Simulation summary

A Zn atom (bonded to 4 O at 2.00 to 2.05 Å; bonded to the added O; 5.9 Å into the amorphous InGa3Zn2O8 from the interface) at interstitial O (charge -2; 6.5 Å into the amorphous InGa3Zn2O8 from the interface) in a stack of amorphous Al$_2$O$_3$/amorphous InGa$_3$Zn$_2$O$_8$ heterostructure was studied in HSE (remark: one small model of the interface; includes a wider rearrangement of the stack; atoms move off their sites), where its intrinsic-atomic-orbital (IAO) charge of Zn (ground state) equals 1.53 e.